DFT results

Compound; Space group; Method; Bulk modulus [GPa]
In2GaSb3; Imm2; GGA-PBEsol; 45
Ga1 In3; Cmmm; PET-OMat-S (machine-learned potential); 41